{"formula": "KTmZrSe₄", "sg": "P2/c", "case": "gap: HSE06, wavelength: 589, thickness: 500", "xc": "r2SCAN+rVV10", "remark": "4f levels left out", "calculated EP at the smallest direct gap [eV]": 0.00}
{"formula": "Be₄WN₄", "sg": "P3m1", "case": "gap: HSE06, wavelength: 589, thickness: 500", "xc": "r²SCAN", "calculated EP at the smallest direct gap [eV]": 0.01}